[PW91] CoAg3 (space group Pmm2), -1.5% uniaxial strain along [100]: N(E) within ~0.2 eV of E_F = 0.928 states/eV per atom, electron spin polarization in an energy window around E_F = -70.62 %, highest spin magnetic moment among all atomic sites = 1.793 μB
[revTPSS] ordered HfGe0.5Sn0.5 (space group P3m1): N(E) within ~0.2 eV of E_F = 0.829 states/eV per atom, Fermi velocity averaged over the Fermi surface = 4.911 10⁵ m/s
[r2SCAN meta-GGA] Pt3 Ta1 (space group Pmmn), -3% biaxial strain in the (001) plane: N(E) within ~0.2 eV of E_F = 0.522 states/eV per atom, strain energy per atom = 44.34 meV atom⁻¹, mean biaxial stress (tension positive) = -15.57 GPa
[LAK] Pt3 Se4 Te2 (space group P3m1): N(E) within ~0.2 eV of E_F = 0.242 states/eV per atom
[GGA-PBEsol] Li2CdPb (space group Fm-3m): N(E) within ~0.2 eV of E_F = 0.322 states/eV per atom, Fermi velocity averaged over the Fermi surface = 10.60 10⁵ m/s, G_Hill = 19.09 GPa, aggregate Young's modulus Y (VRH) = 48.96 GPa, elastic constant C11 = 47.08 GPa, elastic constant C12 = 32.65 GPa
[GGA-PBE] HgSnSeTe (space group P4/mmm): N(E) within ~0.2 eV of E_F = 0.381 states/eV per atom, Fermi velocity averaged over the Fermi surface = 6.312 10⁵ m/s
[GGA-PBEsol] rock-salt ZrN (space group Fm-3m), -0.8% uniaxial strain along [110]: N(E) within ~0.2 eV of E_F = 0.323 states/eV per atom, Fermi velocity averaged over the Fermi surface = 10.34 10⁵ m/s, strain energy per atom = 0.754 meV atom⁻¹, uniaxial tensile stress (negative in compression) = -2.653 GPa
[GGA-PBE] rutile WO2 (space group P42/mnm): N(E) within ~0.2 eV of E_F = 0.261 states/eV per atom
[r2SCAN meta-GGA] NbRu (space group P4/mmm): N(E) within ~0.2 eV of E_F = 1.111 states/eV per atom, Fermi velocity averaged over the Fermi surface = 4.809 10⁵ m/s, ΔE relative to the CsCl-type structure = -26.52 meV atom⁻¹
[GGA-PBEsol] B20 MnSi (space group P213), -2.4% uniaxial strain along [110]: N(E) within ~0.2 eV of E_F = 0.702 states/eV per atom, electron spin polarization in an energy window around E_F = -33.37 %, highest spin magnetic moment among all atomic sites = 0.954 μB, strain energy per atom = 8.013 meV atom⁻¹, uniaxial tensile stress (negative in compression) = -9.468 GPa [expt.: unstrained MnSi (B20, P213): ordered moment 0.4 μB (for Mn, approximate, helical ordered state)]
[GGA-PBEsol] Al2 Cu1 Ir1 Pt2 (space group P-4m2) (remark: doubtful): N(E) within ~0.2 eV of E_F = 0.456 states/eV per atom
[DFT-LDA] S2 Se2 Sn1 Ta1, two-dimensional crystal, -1.6% biaxial strain in its plane: N(E) within ~0.2 eV of E_F = 0.388 states/eV per atom, strain energy per atom = 4.105 meV atom⁻¹, average in-plane stress σ_2D (+ tensile, − compressive) = -1.256 N/m